compound	symmetry	method	result
Sr2YWO6	C2/m	DFT-HSE06	maximum magnitude of the atomic-sphere moment μ(W) 0.41 μ_B
Rb2VCl5F	I4mm	DFT-HSE06	maximum magnitude of the atomic-sphere moment μ(V) 0.76 μ_B
CaMg14CrO16	Pmmm	DFT-HSE06	maximum magnitude of the atomic-sphere moment μ(Cr) 3.17 μ_B
C10H8Cl2N2OSV	P-1	DFT-HSE06	maximum magnitude of the atomic-sphere moment μ(V) 0.67 μ_B; maximum magnitude of the atomic-sphere moment μ(O) 0.11 μ_B
AuTeO4	P21/c	DFT-HSE06	maximum magnitude of the atomic-sphere moment μ(Au) 0.48 μ_B
K2Co(OH)6	R-3	DFT-HSE06	maximum magnitude of the atomic-sphere moment μ(Co) 1.02 μ_B
MnTi(PO4)2	R3	DFT-HSE06	maximum magnitude of the atomic-sphere moment μ(Mn) 4.37 μ_B
MnAm2SbO7	Imma	DFT-HSE06	maximum magnitude of the atomic-sphere moment μ(Am) 5.37 μ_B; maximum magnitude of the atomic-sphere moment μ(Mn) 3.51 μ_B; maximum magnitude of the atomic-sphere moment μ(O) 0.11 μ_B
Tl2CuBr4	P4/mmm	DFT-HSE06	maximum magnitude of the atomic-sphere moment μ(Cu) 0.53 μ_B
Cd2Fe3O8	C2	DFT-HSE06	maximum magnitude of the atomic-sphere moment μ(Fe) 3.95 μ_B; maximum magnitude of the atomic-sphere moment μ(O) 0.12 μ_B
CeUO4	R-3m	DFT-HSE06	maximum magnitude of the atomic-sphere moment μ(Ce) 0.93 μ_B; maximum magnitude of the atomic-sphere moment μ(U) 0.89 μ_B
Ba2LaCu3O7	P4mm	DFT-HSE06	maximum magnitude of the atomic-sphere moment μ(Cu) 0.81 μ_B; maximum magnitude of the atomic-sphere moment μ(O) 0.38 μ_B